## c-silicon, Au–Na defect pair (Au_{Si}–Na_{i}), charge +1, spin 1/2, about Cs symmetry, nucleus: Na with 9 Si at 2.52 to 2.84 Å and 1 Au at 2.68 Å, part of the defect, 4.47 Å from the atom with the most spin
HSE06 results
remark: the ground state is unsure; the isotropic part lacks core polarization
isotropic hyperfine constant A_iso of ²³Na: 1.49 MHz
²³Na axial hyperfine parameter b (with A∥ = a + 2b): 0.59 MHz

## monoclinic ZrO2 [P21/c], Fe on Zr's site, net spin 4 μB at charge 0 and 5 μB at charge -1
HSE06 results
remark: the spin is unsure; such barriers missed their lab check, and real ones can be far lower
classical electron capture barrier at charge 0 from the configuration coordinate diagram: 1.67 eV

## a-GeO2, reaction Ge-O + NH3 → Ge-NH2 + H-O of one molecule with one Ge-O bond, at one 1.77 Å bond picked as typical, with the attacked Ge bonded to 4 O, and the leaving O to 2 Ge at an angle of 113° to the bond, at the transition state
r²SCAN+rVV10 results
remark: a learned potential made the glass; other bonds change too; the attacked bond doesn't fully break
net Bader charge of the germanium atom under attack: 2.48 e
q_Bader(leaving O): -1.28 e
atoms-in-molecules (AIM) net charge of the molecule's nitrogen: -1.35 e
net Bader charge on the transferring H: 0.68 e

## Ru(CO)5* on CO-precovered Ru(0001), 3.8 CO nm⁻², 1.59 nm² cell
r²SCAN+rVV10//rev-vdW-DF2 results
remark: the same calculation in rev-vdW-DF2 missed its lab check on clean surfaces; a ligand is bound by another atom than usual; it may split as it lands; an adsorbed state may be short-lived
weakening of adsorption relative to the clean surface (positive if weaker): 0.38 eV

## formation of Nb(CH2)(CH3)2Cl2 and CH4 from Nb(CH3)3Cl2 and CH3 via gas-phase abstraction
ωB97M-V//ωB97X-D3(BJ) results
Eckart tunneling correction factor for the highest transition state at 100 °C: 5.2
Eckart tunneling correction factor for the highest transition state at 200 °C: 2.7
Eckart tunneling correction factor for the highest transition state at 300 °C: 1.9
Eckart tunneling correction factor for the highest transition state at 400 °C: 1.6

## a-InZnO (In:Zn = 2:1), In atom (bonded to 4 O at 2.03 to 2.14 Å), defect-free, quenched sample 5
r²SCAN results
remark: such values missed their lab check, which had only other elements; a learned potential made the glass; the sign means little, as η is near 1
¹¹⁵In nuclear quadrupole coupling constant (C_Q): -380 MHz
EFG tensor asymmetry: 0.97

## pristine am-Al2O3 surface, O atom (bonded to C) of intact adsorbed CO, coverage 0.90 per nm²
r²SCAN+rVV10 results
remark: one small patch, and a learned potential made the glass
interatomic distance between bonded O and C atoms: 1.12 angstrom
vertical distance above the highest heavy atom of the adsorbate-free surface: 2.6 angstrom

## CaF2 (calcium fluoride) [Fm-3m], O–Y defect pair (OF–YCa), charge +1, Cs symmetry, local vibrational mode: the only one
r²SCAN results
remark: may lie within the host's longitudinal optical band
harm. freq.: 455 cm-1
¹⁸O-labelled mode wavenumber in the harmonic approximation (label replacing the ¹⁶O of the defect): 449 cm-1

## one Y atom on a free-standing octahedral (1T) HfSe2 monolayer missing one Se atom from the upper face and a nearest Se atom from the lower face, where it lands, in a periodic sheet of 46 atoms
HSE06+rVV10 on r²SCAN+rVV10 geometries results
remark: the spin state depends on the k-mesh
ε_HOMO relative to E_vac on the atom's side: -4.35 eV
energy of the lowest unoccupied state referenced to the atom-side vacuum level: -4.04 eV

## monoclinic hafnium dioxide [P21/c], Mg–Ti defect pair (MgHf–TiHf), in its lowest form at each charge
HSE06 results
remark: not checked against measurements
relaxation volume in charge state -2 with the Fermi level at the valence band maximum: -2.9 Å³
relaxation volume for q = -2, E_F at the CBM: -3.0 Å³
change in formation energy per unit tensile biaxial strain in the (001) plane for charge state -2 with the Fermi level at the valence band maximum: 43 meV/%
rate of change of formation energy with axial tensile strain, stress applied along [100] only, charge -2, electron chemical potential at the valence band maximum: -56 meV/%

## a-InGaZnO (In:Ga:Zn = 2:2:1) with one O atom replaced by N, at an O site originally bonded to Ga at 1.86 Å, Ga at 1.92 Å, In at 2.17 Å
r²SCAN results
remark: a learned potential made the glass; not checked against measurements, and a related check on crystals missed; the RPA puts such levels lower in energy; one site in one model
(+/-) charge transition level below the CBM: 0.71 eV

## low-cristobalite SiO2(101) with 4.9 single silanol groups per square nanometre, reaction O-H* + Fe(iPr-amd)2 → O-Fe(iPr-amd)* + HiPr-amd (first ligand exchange; iPr-amd = N,N'-diisopropylacetamidinato), 1.63 nm² cell
r²SCAN+rVV10 results
Fe–O distance for the bond formed in the reaction, in the product: 1.84 angstrom

## beta-gallia [C2/m], Li–Si defect pair (LiGa–SiGa), in its lowest form at each charge
HSE06 results
remark: the supercell may bias an open shell's anisotropy; not checked against measurements
biaxial strain coefficient of the formation energy, (001) plane, tensile strain positive, charge state q = 0: -2 meV/%
∂E_form/∂ε for [100] uniaxial loading with free lateral relaxation, tensile strain positive, charge 0: -26 meV/%

## aqueous half-reaction [SnCl2(H2O)4]²⁺ + 2 e⁻ ⇌ [SnCl2(H2O)] + 3 H2O
ωB97M-V/SMD//B3LYP-D4 with 12 explicit outer waters plus a DLPNO-CCSD(T) correction found without them results
remark: the method's mean absolute error on like measurements is 0.08 V
standard redox potential (vs. SHE): 0.16 V

## a free-standing (011) film of 8 cation layers cut from polar orthorhombic (Pca21) Hf0.5Zr0.5O2, polar axis c, Hf and Zr in alternate planes, with 1 HCl taken up on each face per 37 Å² cell
one-shot HSE06 on r²SCAN+rVV10 orbitals and geometries results
remark: not checked against measurements; it may have no barrier to the lower form; sensitive to the arrangement of H; only metastable; the k-mesh can miss a band edge
depth of the bulk conduction band minimum below the vacuum level of the positive polar face: 2.26 eV

## a-InGaO (In:Ga = 1:2), hydroxyl's O at interstitial H (charge +1)
r²SCAN with half a core hole results
remark: such values missed their lab check; a learned potential made the glass; some sites aren't minima in HSE06; some sites include a lasting rearrangement of the glass
shift in the O K-edge onset energy relative to the same atom in the defect-free structure, highest value among 32 sites: 2.92 eV
SD (1σ) of the shift in O K-edge XANES onset energy over 32 sites: 0.46 eV
O K-edge XAS onset shift versus the same atom in the defect-free cell, averaged over 7 sites with 2 Ga neighbours: 2.10 eV
O K-edge onset shift relative to the same atom without the defect, averaged over the 7 sites bonded to 2 In and 1 Ga: 1.87 eV
O K-edge onset shift relative to the same atom without the defect, averaged over the 10 sites bonded to 1 In and 1 Ga: 1.84 eV
O K-edge onset shift relative to the same atom without the defect, averaged over the 4 sites bonded to 1 In and 2 Ga: 1.84 eV

## single Sb impurity atom in amorphous BN with sp² bonding, charge +1, Fermi level at mid-gap, mean over cells' lowest sites
r²SCAN results
remark: not checked against measurements; the glass is a bond-switching model; the guest binds to a flaw of the glass in some cells; the glass settled further in some cells
insertion energy relative to bulk Sb: 1.85 eV
solution energy with a gas-phase Sb atom as reference: -0.69 eV

## HfN (hafnium mononitride) [Fm-3m], niobium on a hafnium site at a coherent twin boundary on (111) passing through the cation plane
PBEsol on r²SCAN geometries results
remark: not checked against measurements; the reference site may not be converged
E_seg at the site nearest the fault plane, negative for binding: -0.022 eV

## Ni2Si (dinickel silicide) [Pnma], vacancy-mediated migration of Cd, on Ni's site, paired with a vacancy of Ni, axes b < a < c
r²SCAN results
q_Bader(Cd) at the transition state: 0.27 e
magnetic moment of Cd at the transition state: 0 μ_B
defect relaxation volume in the saddle-point configuration: 11.4 Å³
nearest cadmium-nickel distance at the transition state: 2.47 angstrom
nearest cadmium-silicon distance at the transition state: 2.60 angstrom

## transition state 2 for aqueous-phase rupture of the Ge–O bond by F⁻ in a GeH(SiH3)2-OH cluster representing SiGe, 3 further explicit waters, etchant at 1 mol/L, associative path; at this point: Ge-O breaks and 2 H transfers
B3LYP-D4/C-PCM results
d(Ge–O) for the bond to the leaving group: 2.547 angstrom
magnitude of the imaginary vibrational frequency: 724 cm-1

## gaseous PCl2(NiPr2), name: dichloro(diisopropylamino)phosphine
binary-encounter-Bethe (BEB) theory on G0W0 levels//ωB97X-D3(BJ) results
remark: not checked against measurements
electron impact energy at maximum σ_ion: 71 eV

## TiN (titanium mononitride) [Fm-3m], W randomly substituted for Ti, 2.9 per 100 lattice sites, or 6% of the Ti sites
GGA-PBEsol results
density: 6.18 g/cm3
volume dilatation referred to a perfect lattice of as many sites (uncertain by no less than 0.5 percentage points): 0.4 %

## dangling bond on an As atom bonded to two Ga and one Al, close to the interface of As-terminated GaAs(001) with Al2O3, 1.0 Å into the GaAs from interface 2, the lower As-terminated (001) face of GaAs against Al2O3, total charge 0, reaction: As-H + H′2 → As-H′ + HH′
HISS + transition-state theory with a kT/h prefactor results
remark: one path at one site in one model; more than one step, with one saddle converged; not checked against measurements
log10 k_f (k_f in s⁻¹, ZPE-corrected) at 125 °C: -6.7
log10 k_f (k_f in s⁻¹, ZPE-corrected) at 400 °C: 1.6
base-10 logarithm of the reverse rate constant (s⁻¹) including zero-point energy at 125 °C: -8.9
base-10 logarithm of the reverse rate constant (s⁻¹) including zero-point energy at 400 °C: 0.2

## amorphous InGaZnO_x (In/Ga/Zn molar ratio 1/2/1), Ga atom (with a share of the trapped electrons; neighbours O at 1.85, 1.85 and 1.95 Å; nearest metal In at 2.71 Å; 2.54 Å from the defect) at an O vacancy holding one H (charge -1; as H on metal; the missing O was bonded to 1 In and 2 Ga; nearest metals Ga at 1.9 Å, In at 2.0 Å, Ga at 2.5 Å, Zn at 2.7 Å and In at 3.1 Å)
HSE06 ΔSCF on r²SCAN geometries results
remark: not checked against measurements; a learned potential made the glass; metals trap two of the electrons, and in HSE06 such forms are almost never as stable as charge +1; includes a lasting rearrangement of the glass; without the cell's charged background, about 0.2 eV higher per unit of positive charge
Ga 2p core-level binding energy shift relative to the Ga average in the defect-free film: -0.73 eV